First-principles data

r2SCAN predicts that spinel zinc indate (No. 227) has an ε∞ (r2SCAN) of 4.22.

r2SCAN predicts that BeCdSn2As4 (No. 82) has an ε∞ (r2SCAN) of 13.16.

r2SCAN gives anti-Ruddlesden-Popper Ca4Sb2O (I4/mmm) an ε∞ (r2SCAN) of 7.73.

r2SCAN predicts that Ga4GeSb2Se (No. 121) has an ε∞ (r2SCAN) of 14.43.